First-principles data

Formula	Case	Functional	Remark	Result
surface-hydroxylated m-HfO2(-111) (2.3 OH_t and 2.3 OH_br per nm²)	surface O atom (bonded to 2 H and Hf; donating an H bond to O; 0.2 Å above the adsorbate-free surface's top heavy atom) beside intact adsorbed Cr(CO)6, adsorption density 0.76 nm⁻²	r2SCAN+rVV10	a bond of the surface opens	internuclear distance of the oxygen-hydrogen bond 0.97 Å; internuclear distance of the oxygen-hafnium bond 2.26 Å; H···acceptor distance of the hydrogen bond donated to O 2.04 Å
non-crystalline Al2O3 carrying 7.2 OH per nm² of surface	surface O atom (bonded to H and 2 Al, and to Hf of the adsorbate; donating an H bond to O; 1.4 Å below the adsorbate-free surface's top heavy atom) beside intact adsorbed Hf(OEt)4, adsorption density 0.45 nm⁻²	r2SCAN+rVV10	one small patch, and a learned potential made the glass; the surface is metastable, as it has a lower form; a bond of the surface opens	internuclear distance of the oxygen-hydrogen bond 0.99 Å; shortest O–Al bond length 1.84 Å; O-Al bond length (max) 1.95 Å; O(surface)-Hf(adsorbate) bond distance 2.42 Å; H···acceptor distance of the hydrogen bond donated to O 1.83 Å